Simulation summary

| Formula | Theory | Remark | n-type Schottky barrier [eV] | p-type Schottky barrier [eV] |
|---|---|---|---|---|
| orthorhombic Ag3Sn(100)/cubic InSb(110) Schottky contact | r²SCAN+rVV10 with HSE06 band edges | this method failed a lab check: a barrier's change between two metals on one substrate | -0.167 | 0.256 |
| fcc Ag(110)/zircon-type NbBO4(110) Schottky contact | r²SCAN+rVV10 with HSE06 band edges | this method failed a lab check: a barrier's change between two metals on one substrate | 0.383 | 3.92 |